Formula & Symmetry & System & Theory & Remark & Result \\
\hline
barium iron tantalum oxide Ba2FeTaO6 & P4/mmm & - & PBE & not the ground state & density of states within about 0.2 eV of the Fermi level 0.238 states/eV per atom; spin polarisation near the Fermi level -55.75 %; largest spin moment on one atom 3.558 μB \\
Nb3RuCN2 & I4mm & at p = 6 GPa & SCAN & - & density of states within about 0.2 eV of the Fermi level 0.516 states/eV per atom \\
indium gold oxide InAuO & Cmme & - & PBE & - & density of states within about 0.2 eV of the Fermi level 0.082 states/eV per atom \\
rhenium carbide Re3C & Cmcm & at p = 6 GPa & PBE & - & density of states within about 0.2 eV of the Fermi level 0.292 states/eV per atom \\
gold antimonide AuSb2 & Fm-3m & - & PBEsol & - & density of states within about 0.2 eV of the Fermi level 0.329 states/eV per atom; mean Fermi velocity 11.19 10⁵ m/s; elastic constant C11 93.96 GPa; elastic constant C12 79.21 GPa; elastic constant C44 -8.06 GPa \\
Sr2RuTaO6 & P4/mmm & - & PBEsol & - & density of states within about 0.2 eV of the Fermi level 0.277 states/eV per atom; largest spin moment on one atom 0.754 μB \\
FeCoNi2 intermetallic & Pmm2 & ε_biax = -3% in the (001) plane, all other strains zero & PBEsol & - & density of states within about 0.2 eV of the Fermi level 0.698 states/eV per atom; spin polarisation near the Fermi level -52.64 %; largest spin moment on one atom 2.673 μB; energy relative to the unstrained cell 34.41 meV/atom; mean in-plane stress, positive in tension -17.52 GPa \\
Heusler FeCo2Si & - & - & WC & doubtful & density of states within about 0.2 eV of the Fermi level 0.651 states/eV per atom; spin polarisation near the Fermi level -46.26 % \\